compound & symmetry & system & theory & remark & result \\
\hline
TaNb4VC3 & P3m1 & - & r2SCAN & - & density of electronic states g(E) within roughly 0.4 eV on either side of the Fermi level 0.415 states/eV per atom \\
Ni₄Cu & C2/m, No. 12 & - & PET-OMat-S (machine-learned potential) & - & G_VRH 82.64 GPa; isotropic Young's modulus in the Voigt–Reuss–Hill (VRH) scheme 217.1 GPa; Poisson's ratio (Hill) 0.314; longitudinal sound velocity v_l (polycrystalline) 5.794 km s⁻¹; speed of sound (shear waves, polycrystal) 3.020 km s⁻¹; elastic Debye temperature θ_D 453.2 K \\
Sc₄BiTe₂S & Pmmm, No. 47 & - & PET-OMat-S (machine-learned potential) & - & elastic Debye temperature θ_D 259.7 K \\
ZrCuGa & F4̄3m, No. 216 & - & MS-B86bl & - & calculated E_gap 0.00 eV \\
Ba₂AuN₂ & C2/c, No. 15 & - & r2SCAN+D4 & - & density of electronic states g(E) within roughly 0.2 eV on either side of the Fermi level 0.575 states/eV per atom \\
Sc₂InS(112̄0) surface & R3̄m, No. 166 & 5.3 Å thin film & HISS & - & calculated E_gap 0.00 eV \\
Ti4Cu3 & P6/mmm & - & EAM (force field) & - & bulk modulus K 107 GPa \\
Ti₂NiP & P2₁/m, No. 11 & - & r2SCAN & - & cell parameter a 4.893 Å; b-axis lattice constant 3.462 Å; unit cell dimension c 6.972 Å; calculated density 5.541 g cm⁻³; mean NN distance 2.378 Å; angle between the a and c axes of the conventional cell 109.8 ° \\
Mg₂Zn₃S₄Se(010) surface & Imm2, No. 44 & 7.8 Å thin film & BLYP & - & ionisation energy 5.71 eV \\
alpha-Co & P6₃/mmc, No. 194 & germanium on a lattice site (Ge_Co), 1 out of 36 & LDA & doubtful & total spin moment per cell 52.71 μB \\
V2W & P-3m1 & (10-10) surface, 11.0 Å film & HSEsol & doubtful: it includes the strain energy of another functional's geometry & surface energy γ 3.32 J m⁻² \\
Ba₄Ag₂N & - & (010)-oriented film, ≈12-Å-thick layer with the outermost Ba substituted by Sr, indices in the ordered crystal's lattice basis & GAM & - & density of electronic states g(E) within roughly 0.2 eV on either side of the Fermi level 0.876 states/eV per atom \\
α-Ta2C & P-3m1 & Re substituting for Ta, 1 in 18 & r2SCAN & - & cell parameter a 3.103 Å; unit cell dimension c 4.915 Å; mean distance between the dopant and its 3 nearest neighbours 2.147 Å; relative change in mean atomic volume -0.986 % \\
Sr₂CuO₃ & Immm, No. 71 & - & HSE06 & - & density of electronic states g(E) within roughly 0.4 eV on either side of the Fermi level 0.099 states/eV per atom \\
AgAu5Cu & Imm2 & - & PBEsol & - & formation energy per atom -0.02 eV/atom \\
CsRbPdSe₂ & Imm2, No. 44 & neutral rubidium vacancy (V_Rb), calculated in a cell of 35 atoms & r2SCAN & - & average outward breathing displacement of the defect's nearest neighbours -0.029 Å; maximum change in position of a host atom 0.454 Å \\
LaIrZn & Pnma, No. 62 & - & r2SCAN+SOC & - & density of electronic states g(E) within roughly 0.4 eV on either side of the Fermi level 0.503 states/eV per atom \\
RbPtO₆I & P312, No. 149 & neutral oxygen vacancy (V_O), calculated in a cell of 27 atoms & PBEsol & doubtful & calculated maximum gap around the Fermi energy 0.811 eV \\
Pt₃SSe₃Te₂ & P1, No. 1 & antimony substituting for tellurium (Sb_Te) (site 1 of 2), 1 out of 8 & PBEsol & - & cell parameter a 3.824 Å; b-axis lattice constant 4.971 Å; unit cell dimension c 10.12 Å; mean distance between the dopant and its 3 nearest neighbours 2.652 Å; relative change in mean atomic volume -0.210 % \\
BaRh2Zn & R-3m & Ag substituting for Rh, 25% Ag & TM & - & density of electronic states g(E) within roughly 0.4 eV on either side of the Fermi level 0.616 states/eV per atom \\
In4GaP2As3 & C2 & (100) surface, 18.7 Å film & HSE06 & - & CBM depth below vacuum 3.43 eV \\
ZrTa₂C & Cmmm, No. 65 & - & SevenNet-l3i5 (machine-learned potential) & - & atomic volume 16.8 Å³ per atom \\
Ag₃In(100) surface & Pmmn, No. 59 & 7.1 Å thin film & OFR2 & - & density of electronic states g(E) within roughly 0.2 eV on either side of the Fermi level 0.471 states/eV per atom \\
LaAuO₃(100) surface & P2₁/m, No. 11 & 11.4 Å thin film & r2SCAN & - & surface energy γ 0.68 J m⁻² \\
W₂S₃Se & Imm2, No. 44 & neutral sulfur vacancy (V_S) (site 1 of 3), calculated in a cell of 24 atoms & HSE06+D3(BJ) & - & calculated maximum gap around the Fermi energy 0.752 eV; calculated electronic gap between occupied and empty levels 0.752 eV \\
PdNiSn₄(101) surface & P4/mmm, No. 123 & 3.7 Å thin film & HISS & - & calculated E_gap 0.00 eV \\
KNaHgTe2 & I-4m2 & - & r2SCAN+D4 & - & calculated maximum gap around the Fermi energy 0.590 eV; calculated electronic gap between occupied and empty levels 0.590 eV \\
NaSr₃TaO₆ & R3̄c, No. 167 & neutral strontium vacancy (V_Sr), relative to the pure elements, supercell of 44 atoms & MACE-MPA-0 (machine-learned potential) & - & formation energy 4.79 eV \\
Y₂Cu₂Ga(010) surface & C2/c, No. 15 & 10.8 Å thin film & rMS-RPBEl & - & calculated E_gap 0.00 eV \\
Co₇Ag & Cm, No. 8 & - & PBEsol & - & magnetic moment 1.41 μ_B/atom \\
Sc₄As₂PSe & P4/mmm, No. 123 & - & MS2 & - & formation energy per atom -1.59 eV/atom \\
PtSn4-type IrSn₄(010) surface & - & 23.0 Å thin film & r2SCAN & - & vacuum work function 4.47 eV \\